Simulation summary

ZnTi6N4 (space group Cmcm, No. 63); HSE06; computed band gap 0.0 eV
Rb2HgNiF6 (space group Fm-3m); r²SCAN+U; energy of formation -2.4 eV per atom
Ba2Ag2SeS2 (space group C2/m, No. 12); r²SCAN+rVV10; bulk over shear modulus 2.45; longitudinal sound speed 3.69 km/s; transverse sound speed 1.90 km/s; mean sound speed 2.12 km/s; Debye temperature 208 K; minimum lattice thermal conductivity 0.45 W/(m K)
CsNa2CeI6 (space group R3, No. 146); HSE06; sizes of the largest moments within atomic spheres (Ce) 1.01 μB
Rb3NI (space group P-1, No. 2); r²SCAN+rVV10; energy of formation -0.7 eV per atom
Sr3Cu4Zn7 (space group C2/m, No. 12); r²SCAN; energy of formation -0.2 eV per atom
C20H22F6S2Sb (space group P-1, No. 2); r²SCAN+rVV10 shifted to the HSE06 gap; refractive index at 589 nm (at 45° from c) 1.59; refractive index at 589 nm (at 50° from c) 1.79; refractive index at 589 nm (at 42° from a) 2.63
Zr2AuO (space group Cmcm, No. 63); r²SCAN; colour CIELAB (L*) 79; colour CIELAB (a*) -1; colour CIELAB (b*) 7; colour CIELAB (C*) 7
MgHf2P3 (space group P-3m1, No. 164); r²SCAN; nearest neighbours (Hf–P) 2.62 Å; nearest neighbours (Mg–P) 2.68 Å
LiAgInF5 (space group C2/c, No. 15); r²SCAN; field gradient Vzz (In) 6.42 ×10²¹ V/m²; field gradient's asymmetry (In) 0.47; quadrupole coupling size (In) 120 MHz; highest NQR line (In) 19.6 MHz
Ti2O2(PO4) (space group C2/m, No. 12); r²SCAN+U; mean electron mass 2.20 electron masses
La3In2Al4 (space group C2/m, No. 12); r²SCAN; electrons per atom (filled shells, La 5d) 2.0; band centre from the Fermi level (filled shells, La 5d) -1.48 eV; electrons per atom (filled shells, La 4f) 0.1; band centre from the Fermi level (filled shells, La 4f) -1.29 eV; electrons per atom (filled shells, In 5s) 1.0; band centre from the Fermi level (filled shells, In 5s) -6.06 eV
Ta2NbIr3 (space group Imma, No. 74); r²SCAN; volume 16 Å³ per atom
K2Ag2NpS4 (space group C2/m, No. 12); r²SCAN; largest spin moment within a sphere 2.99 μB
Rh2O3(II)-type gallium sesquioxide; r²SCAN shifted to the HSE06 gap; onset of direct absorption at 1 per μm 4.63 eV; computed onset above band gap 0.33 eV; onset of direct absorption at 10 per μm 5.27 eV; direct absorption at 589 nm 0.00 per μm; efficiency of an ideal solar cell 0.5 μm thick by direct absorption 0.0 %
CuNiS4 (space group C2/c); r²SCAN+rVV10; quadrupole coupling size (Ni) 48.7 MHz; highest NQR line (Ni) 24.5 MHz